Simulation summary

We ran r²SCAN on the Mn-Cr-Ir compound MnCr4Ir4 [Imm2] (remark: not the ground state; doubtful) and found that its heat of formation is -0.06 eV/atom. When the Fe-Co-Pd compound Fe10CoPd [P-1] is calculated with HSE, the heat of formation is -0.14 eV/atom. We ran GGA-PBEsol on the copper cobalt chromium oxide CuCo2CrO4 [C2/m] ((001) biaxial strain, ε = +1.6%) and found that its DOS within ~0.2 eV of E_F is 0.258 states/eV per atom, its spin polarisation near the Fermi level is 10.04 %, its max. atomic spin moment m_s is 3.331 Bohr magnetons, its ΔE vs. the undeformed cell is 5.447 meV per atom and its average in-plane stress (tensile positive) is 5.561 GPa. When BaSmPt4 [F-43m] is calculated with optPBE-vdW, the DOS within ~0.2 eV of E_F is 3.263 states/eV per atom, the spin polarisation near the Fermi level is 80.79 % and the max. atomic spin moment m_s is 5.491 Bohr magnetons.